Computed values

formula  symmetry  system  functional  remark  result
TiSnS2Se2  Pm  -  PBE+D3(BJ)  -  mean interlayer distance 5.855 angstrom
LuScNi2Sb2  R3m, rhombohedral  neutral antisite Sc on the Lu sublattice, cell size N_atoms = 24  r²SCAN  -  mean radial shift ⟨Δr⟩ of the defect's first neighbours (negative if inward) -0.040 angstrom; maximum host-atom displacement 0.042 angstrom
Ti2Nb2MnFe7  P3m1, trigonal  -  DFT-LDA  -  ΔHf -0.36 eV atom⁻¹
YScTa2O8  P2, monoclinic  -  WC  doubtful  hole effective mass (harmonic mean over directions) 2.726 m_e
(10-10) TiCrSb2 surface  P-3m1, trigonal  7.0 Å thick film  PW91  -  vacuum work function 4.58 eV
ordered Ga0.4Al0.6P0.4As0.6  Cm, monoclinic  -  PBE+D3  -  hole effective mass (harmonic mean over directions) 0.232 m_e
cadmium aluminum sulfide (CdAl2S4)  I41/amd, tetragonal  In replacing Cd, substituted fraction x = 1/4  GGA-PBEsol  doubtful  substitution energy E_sub 1.26 eV
ordered Ga0.5Al0.5As0.875Sb0.125  Pm, monoclinic  Sn replacing Al (site 3 of 4), substituted fraction x = 1/8  DFT-LDA  -  computed HOMO-LUMO gap 0.000 eV